Computed values

[DFT-r2SCAN] hP6-WB2, non-spin-polarized: calculated density = 11.93 g/cm^3, crystal binding energy relative to isolated atoms = 7.15 eV atom⁻¹, electronic DOS g(EF) = 0.107 per eV per atom [measured: WB2 (hexagonal): density = 12.75 g/cm³]